Formula & Case & Method & Remark & Result \\
\hline
methylated a-SiO$_2$ representing SiOCH, with surface densities of 2.8 nm⁻² for Si-CH$_3$ and 1.4 nm⁻² for OH & reaction Ru(tmm)(CO)3 → Ru(tmm)(CO)2* + CO (Ru(tmm)(CO)3 = tricarbonyl(trimethylenemethane)ruthenium) at a full inhibitor layer of butyltrihydroxysilane (bound by Si(nBu)(OH)3 → SiC4H11O3* + H*; 2.8 per nm²), supercell area 1.45 nm², p$_{gas}$ = 10 Pa & transition-state theory on r2SCAN+rVV10 & not checked against measurements; a surface atom is drawn up, over an unknown barrier; an unconfirmed saddle; one patch of a glass that a learned potential made; the slab may have a lower form; with estimated vibrations & log10 of the frequency factor for reaction of the adsorbed molecule in s⁻¹ at 250 °C 13.1; common logarithm of the forward reaction rate coefficient (per second, from the adsorbed state) at 250 °C -7.5 \\
amorphous Al2O3 with 7.2 OH per nm² & reaction O-H* + MoCp2H2 → O-MoH2(C5H5)* + CpH (MoCp2H2 = bis(cyclopentadienyl)dihydridomolybdenum) at a full inhibitor layer of (dimethylamino)trimethylsilane (bound by SiMe3(NMe2) + H* → SiC3H9* + C2H7N; 2.7 per nm²), 1.11 nm² cell, gas at 10 Pa & transition-state theory on r2SCAN+rVV10 & not checked against measurements; from a constrained structure, not a true saddle; one patch of a glass that a learned potential made; the slab has a lower form; with estimated vibrations & log10 of the frequency factor for reaction of the adsorbed molecule in s⁻¹ at 250 °C 12.3; common logarithm of the forward reaction rate coefficient (per second, from the adsorbed state) at 250 °C -30.4 \\
amorphous Si$_3$N$_4$ with 4.3×10¹⁴ cm⁻² NH$_2$ and 4.3×10¹⁴ cm⁻² NH & reaction [C4H7O2]* + Ru(EtCp)2 → EtCp* + [C4H7O2]Ru(EtCp) (Ru(EtCp)2 = bis(ethylcyclopentadienyl)ruthenium) at a full inhibitor layer of butanoic acid (bound by nPrCOOH + NH2* → C4H7O2* + NH3; 4.3 per nm²), supercell area 1.16 nm², p$_{gas}$ = 10 Pa & transition-state theory on r2SCAN+rVV10 & not checked against measurements; from a constrained structure, not a true saddle; its edge-sharing tetrahedra may be unusually reactive; one patch of a glass that a learned potential made; the slab has a lower form; with estimated vibrations & log10 of the frequency factor for reaction of the adsorbed molecule in s⁻¹ at 250 °C 12.9; common logarithm of the forward reaction rate coefficient (per second, from the adsorbed state) at 250 °C -66.9 \\
bare ruthenium(0001) & reaction [C2H5O]* + Ru(EtCp)2 → EtCp* + [C2H5O]Ru(EtCp) (Ru(EtCp)2 = bis(ethylcyclopentadienyl)ruthenium) at a full inhibitor layer of ethanol (bound by EtOH → C2H5O* + ½ H2; 5.7 per nm²), supercell area 1.57 nm², p$_{gas}$ = 10 Pa & transition-state theory on r2SCAN+rVV10 & not checked against measurements; from a constrained structure, not a true saddle; the top may be a constrained point on the way into the layer; with estimated vibrations & log10 of the frequency factor for reaction of the adsorbed molecule in s⁻¹ at 250 °C 12.8; common logarithm of the forward reaction rate coefficient (per second, from the adsorbed state) at 250 °C -12.0 \\
bare tungsten(110) & reaction Hf(NMe2)4 → Hf(NMe2)3* + NMe2* (Hf(NMe2)4 = tetrakis(dimethylamido)hafnium) at a full inhibitor layer of thiophene (bound by thiophene → C4H4S*; 2.7 per nm²), supercell area 1.48 nm², p$_{gas}$ = 10 Pa & transition-state theory on r2SCAN+rVV10 & not checked against measurements; with estimated vibrations & log10 of the frequency factor for reaction of the adsorbed molecule in s⁻¹ at 250 °C 8.2; common logarithm of the forward reaction rate coefficient (per second, from the adsorbed state) at 250 °C -6.5 \\
bare molybdenum(110) & reaction [C6H17N2Si]* + Ru(EtCp)2 → EtCp* + [C6H17N2Si]Ru(EtCp)* (Ru(EtCp)2 = bis(ethylcyclopentadienyl)ruthenium) at a full inhibitor layer of bis(dimethylamino)dimethylsilane (bound by SiMe2(NMe2)2 → SiC6H17N2* + ½ H2; 2.0 per nm²), supercell area 1.54 nm², p$_{gas}$ = 10 Pa & transition-state theory on r2SCAN+rVV10 & not checked against measurements; from a constrained structure, not a true saddle; with estimated vibrations & log10 of the frequency factor for reaction of the adsorbed molecule in s⁻¹ at 250 °C 12.9; common logarithm of the forward reaction rate coefficient (per second, from the adsorbed state) at 250 °C -35.8 \\
bare copper(111) & reaction Hf(NMe2)4 → Hf(NMe2)3* + NMe2* (Hf(NMe2)4 = tetrakis(dimethylamido)hafnium) at a full inhibitor layer of ethanethiol (bound by EtSH → C2H5S* + ½ H2; 6.1 per nm²), less one molecule per cell,, supercell area 1.48 nm², p$_{gas}$ = 10 Pa & transition-state theory on r2SCAN+rVV10 & not checked against measurements; from a constrained structure, not a true saddle; with estimated vibrations & log10 of the frequency factor for reaction of the adsorbed molecule in s⁻¹ at 250 °C 9.9; common logarithm of the forward reaction rate coefficient (per second, from the adsorbed state) at 250 °C -14.7 \\
a-Ta$_2$O$_5$ (4.7 OH/nm²) & reaction [C5H7O2]* + MoCl5 → Cl* + [C5H7O2]MoCl4* at a full inhibitor layer of acetylacetone (enol) (bound by Hacac + OH* → C5H7O2* + H2O; 3.1 per nm²), supercell area 1.27 nm², p$_{gas}$ = 10 Pa & transition-state theory on r2SCAN+rVV10 & not checked against measurements; a higher saddle may lie on the way; an unconfirmed saddle; one patch of a glass that a learned potential made; the slab has a lower form; with estimated vibrations & log10 of the frequency factor for reaction of the adsorbed molecule in s⁻¹ at 400 °C 13.2; common logarithm of the forward reaction rate coefficient (per second, from the adsorbed state) at 400 °C 1.8 \\